{"formula": "HfO₂:S in the polar Pca21 orthorhombic phase, 3.12% anion-site substitution", "case": "unstrained Hf₃₂O₆₂S₂ supercell", "xc": "r2SCAN+rVV10", "remark": "not checked against measurements", "mean optical permittivity": 4.93}